Computed values

1. orthorhombic KMnAlH7 [Cmme, No. 67]: PBE formation energy -0.08 eV per atom
2. monoclinic TlAgCd2S4 [Pc, No. 7]: r2SCAN+rVV10 formation energy -0.48 eV per atom
3. triclinic MnF4 [P-1, No. 2]: r2SCAN+U formation energy -2.39 eV per atom; vs measured: MnF4 (phase not stated): formation enthalpy = -1108 kJ/mol, or -2.297 eV/atom (298 K)
4. monoclinic Rb2KCuCl6 [P2_1/c, No. 14]: r2SCAN+rVV10 formation energy -1.63 eV per atom
5. monoclinic Li3Ni2RuO6 [C2, No. 5]: r2SCAN+U formation energy -1.66 eV per atom
6. monoclinic AcThPS3 [P2_1/m, No. 11]: r2SCAN formation energy -2.06 eV per atom
7. LaOs3Si2 [P6/mmm]: r2SCAN formation energy -0.40 eV per atom
8. LaAu2InSi [I4mm]: r2SCAN formation energy -0.65 eV per atom
9. monoclinic Y2Co3Ru3B4 [P2/m, No. 10]: r2SCAN formation energy -0.46 eV per atom
10. orthorhombic Mn3O5 [Cmcm, No. 63]: r2SCAN+U formation energy -1.90 eV per atom
11. HgCdTe2 [Pbam]: r2SCAN+rVV10 formation energy -0.32 eV per atom
12. trigonal Sb2O3 [P-3m1, No. 164]: PBE formation energy -0.94 eV per atom; vs measured: Sb4O6 (cubic, Fd-3m): formation enthalpy = -1440.6 kJ/mol (298 K)
13. t-ZrO2: r2SCAN+rVV10 formation energy -3.78 eV per atom; vs measured: ZrO2 (monoclinic, P21/c): formation enthalpy = -258.1 kcal/mol, or -3.731 eV/atom
14. rhombohedral FeCl3 [R-3c, No. 167]: r2SCANh formation energy -1.11 eV per atom; vs measured: FeCl3 (R-3): formation enthalpy = -399.49 kJ/mol (298.15 K)
15. CsYZn3Se5 [R3m]: r2SCAN formation energy -1.29 eV per atom
16. monoclinic YBO3 [P2_1/c, No. 14]: PBE formation energy -3.01 eV per atom